Task: estimate the r²SCAN-D4//ωB97M-V result for the gas-phase reaction Se(OiPr)2 + NH3 → Se(NH2)(OiPr) + iPrOH (remark: not checked against measurements; the barrier from the reactants' complex may be much higher).
Answer: enthalpy of activation at 298 K (one step, relative to separated reactants) 118.2 kJ mol⁻¹

Task: estimate the PBE0-D3(BJ)//ωB97X-D3(BJ) result for the gas-phase reaction MoCl5 + Si(OH)2(OSiH3)2 → Mo(OSi(OH)(OSiH3)2)Cl4 + HCl (second reactant: a molecular model of a geminal silanol; surface modeled: silica) (remark: not checked against measurements).
Answer: activation enthalpy ΔH‡ at 298 K for the doublet pathway from isolated reactants -10.7 kJ mol⁻¹

Task: estimate the r²SCAN-D4//PBE0-D3(BJ) result for the gas-phase reaction PH2(tBu) + H2O → PH2(OH) + isobutane (remark: not checked against measurements; the barrier from the reactants' complex may be much higher).
Answer: enthalpy of activation at 298 K (one step, relative to separated reactants) 274.5 kJ mol⁻¹

Task: estimate the CCSD(T)//PBE0-D3(BJ) result for the gas-phase reaction Ta(NtBu)H(NEtMe)2 → Ta(NtBu)(NEtMe) + HNEtMe (remark: not checked against measurements; the saddle lies below the separated products).
Answer: enthalpy of activation at 298 K (one step) 231.4 kJ mol⁻¹

Task: estimate the r²SCAN+rVV10//PBE0-D3(BJ) result for the gas-phase reaction Al(N(CH3)2)2(CH3) → AlH(N(CH3)2)(CH3) + CH3NCH2 (remark: the same calculation in ωB97M-V missed its lab check on main-group barriers; the saddle lies below the separated products).
Answer: activation enthalpy at 298 K (one step) 158.5 kJ mol⁻¹

Q: What does r²SCAN-D4//PBE0-D3(BJ) give for the gas-phase reaction Ti(OiPr)4 + SiH4 → TiH(OiPr)3 + SiH3(OiPr) (remark: not checked against measurements; the saddle lies below the separated products; a lower saddle may have been missed)?
A: The enthalpy of activation at 298 K (one step, relative to separated reactants) is 53.2 kJ mol⁻¹.

Task: estimate the r²SCAN-D4//PBE0-D3(BJ) result for the gas-phase reaction Al(CH3CH(CH3)O)(CH3)2 → AlH(CH3)2 + CH3C(CH3)O (remark: the same calculation in ωB97M-V missed its lab check on main-group barriers; the saddle lies below the separated products).
Answer: activation enthalpy at 298 K (one step) 121.2 kJ mol⁻¹

Q: What does PBE0-D3(BJ) give for the gas-phase reaction Rh(Me-amd)(CO)2 + H2 → RhH(CO)2 + HMe-amd (Me-amd: N,N'-dimethylacetamidinato) (remark: not checked against measurements; the saddle lies below the separated products; a lower saddle may have been missed; oxidative addition wasn't searched)?
A: The enthalpy of activation at 298 K (one step, relative to separated reactants) is 68.5 kJ mol⁻¹ and the Eyring activation entropy of one step at 298 K and 1 bar, with separated reactants as reference is -126 J/(mol K).

Q: What does PBE0-D3(BJ) give for the gas-phase reaction GeH3(NEt2) → GeH3(NHEt) + C2H4 (remark: not checked against measurements)?
A: The enthalpy of activation at 298 K (one step) is 259.8 kJ mol⁻¹ and the one-step entropy change on activation at 298 K and 1 bar is -1 J/(mol K).

Task: estimate the CCSD(T)//ωB97X-D3(BJ) result for the gas-phase formation of Ti(SiH$_{3}$)Cl$_{3}$ and CH$_{4}$ from Ti(CH$_{3}$)Cl$_{3}$ and SiH$_{4}$ by silylation (remark: not checked against measurements; its basis overbinds saddles with such heavy atoms, so the barrier is probably too low).
Answer: ΔH‡(298 K) relative to separated reactants on the singlet surface 115.9 kJ mol⁻¹

Q: What does ωB97M-V//PBE0-D3(BJ) give for the gas-phase reaction Si(NMe2)3(NEt2) → SiH(NMe2)3 + EtN=CHMe (remark: not checked against measurements)?
A: The enthalpy of activation at 298 K (one step) is 310.1 kJ mol⁻¹, the Δ‡G (one step, 298 K, 1 bar) is 315 kJ mol⁻¹, the Δ‡G (one step, 500 K, 1 bar) is 317 kJ mol⁻¹ and the Δ‡G (one step, 700 K, 1 bar) is 319 kJ mol⁻¹.

Task: estimate the PW6B95-D3(BJ)//ωB97X-D3(BJ) result for the gas-phase ligand exchange Mo(N(CH3)2)4 + SiH2Cl2 → Mo(N(CH3)2)3Cl + SiH2ClN(CH3)2 (remark: not checked against measurements).
Answer: ΔH‡(298 K) relative to separated reactants on the singlet surface 14.7 kJ mol⁻¹